{"compound": "Sc2Pt11Bi4", "space_group": "Amm2, #38", "method": "r2SCAN meta-GGA", "net moment [μB/atom]": 0.00}
{"compound": "CaRh3Si2", "space_group": "Imma", "system": "neutral Ca vacancy", "method": "r2SCAN meta-GGA", "change of the net moment by a vacancy [μB]": 0.00}